Computed values

| compound | space group | system | theory | remark | result | lab value |
|---|---|---|---|---|---|---|
| C3Ge3Si4Sn2 | P3m1 | ε_[1-100] = +1.6%, uniaxial | DFT (r2SCAN) | - | density of states within about 0.4 eV of the Fermi level 0.154 states/eV per atom | - |
| HgPb2SnTe4 | Imm2 | - | DFT (PBE) | doubtful | density of states within about 0.4 eV of the Fermi level 0.251 states/eV per atom | - |
| Be12Ta | I4/mmm | - | DFT (PBE) | - | density of states within about 0.4 eV of the Fermi level 0.185 states/eV per atom | - |
| Ge2NbO8Zr | I-4m2 | - | r2SCAN+rVV10 | - | density of states within about 0.4 eV of the Fermi level 0.272 states/eV per atom | - |
| NiSb3 | Im-3 | -1% (110) biaxial strain | DFT (PBE) | - | density of states within about 0.4 eV of the Fermi level 0.521 states/eV per atom; energy relative to the unstrained cell 1.951 meV/atom; mean in-plane stress, positive in tension -1.262 GPa | - |
| Mn2Zr Laves phase | - | - | DFT (LDA) | - | density of states within about 0.4 eV of the Fermi level 1.359 states/eV per atom; largest spin moment on one atom 0.000 μB | - |
| GeO8W3 | Pmmm | - | DFT (r2SCAN) | - | density of states within about 0.4 eV of the Fermi level 0.378 states/eV per atom | - |
| Ir3La | R-3m | at 4 gigapascals | DFT (r2SCAN) | - | density of states within about 0.4 eV of the Fermi level 0.817 states/eV per atom | - |
| Co6Ge6Ti | P6/mmm | +2% (11-20) biaxial strain | TPSS | - | density of states within about 0.4 eV of the Fermi level 0.790 states/eV per atom | - |
| CrMo5N8W2 | Pm | ε_[010] = -1%, uniaxial | DFT (PBE) | - | density of states within about 0.4 eV of the Fermi level 0.430 states/eV per atom | - |
| WZrTe4 | P21/m | on the lattice of WMoTe4 | optB88-vdW | - | density of states within about 0.4 eV of the Fermi level 0.383 states/eV per atom | - |
| CGe2Sn9 | P3m1 | - | LAK | - | density of states within about 0.4 eV of the Fermi level 0.233 states/eV per atom | - |
| As3Nb4P5Ta4 | Pm | ε_[100] = -0.8%, uniaxial | r2SCAN+rVV10 | - | density of states within about 0.4 eV of the Fermi level 0.198 states/eV per atom | - |
| Fe (iron) | Im-3m | in the ferromagnetic phase | DFT (LDA) | - | density of states within about 0.4 eV of the Fermi level 1.106 states/eV per atom; spin polarisation near the Fermi level 25.51 %; largest spin moment on one atom 1.919 μB | Fe (Im-3m): ordered moment 2.18 μB (for Fe, spin moment, 3d plus 4s, neutron diffraction) |
| ReSe4W | Pm | - | r2SCAN+rVV10 | - | density of states within about 0.4 eV of the Fermi level 0.288 states/eV per atom | - |
| Pt4S3Se5 | P3m1 | - | MS2 | - | density of states within about 0.4 eV of the Fermi level 0.158 states/eV per atom | - |
| CaCdZn10 | P6/mmm | +3.6% uniaxial strain along [11-20] | DFT (PBE) | - | density of states within about 0.4 eV of the Fermi level 0.353 states/eV per atom; uniaxial stress, positive in tension 0.353 GPa | - |
| CrMoN2 | P3m1 | ordering with P3m1 symmetry, 12% of pairs unlike | DFT (r2SCAN) | doubtful | density of states within about 0.4 eV of the Fermi level 0.564 states/eV per atom | - |
| Zr8C3N5 | Cm | - | r2SCAN+rVV10 | - | density of states within about 0.4 eV of the Fermi level 0.262 states/eV per atom | - |
| antiperovskite CFe3Ga | - | spin-paired calculation | DFT (LDA) | doubtful | density of states within about 0.4 eV of the Fermi level 1.287 states/eV per atom | - |
| Mo2Si10W3 | C2/m | - | DFT (PBE) | - | density of states within about 0.4 eV of the Fermi level 0.126 states/eV per atom | - |
| C3SiTa4 | P6_3/mmc | - | DFT (PBE) | - | density of states within about 0.4 eV of the Fermi level 0.366 states/eV per atom | - |
| HfVAlC | P-3m1 | P-3m1 order with 0% unlike pairs | DFT (PBE) | - | density of states within about 0.4 eV of the Fermi level 0.489 states/eV per atom | - |
| C5Nb2TaW3 | Cm | - | DFT (r2SCAN) | - | density of states within about 0.4 eV of the Fermi level 0.370 states/eV per atom | - |